IrSn3Y3 [#12], 193Ir Mössbauer parameters by DFT-r2SCAN → isomer shift at Ir nuclei with respect to a metallic Ir absorber 0.23 mm/s
Sc2NiIrIn4 [Amm2], 193Ir Mössbauer spectrum by DFT-r2SCAN → isomer shift at Ir nuclei with respect to a metallic Ir absorber 0.15 mm/s
Ir2Sb4Sr3 [#12], 193Ir Mössbauer parameters by r²SCAN+rVV10 → isomer shift at Ir nuclei with respect to a metallic Ir absorber -0.86 mm/s
CaIrO6Zn2 [#15], 193Ir Mössbauer parameters by DFT-r2SCAN → isomer shift at Ir nuclei with respect to a metallic Ir absorber 0.64 mm/s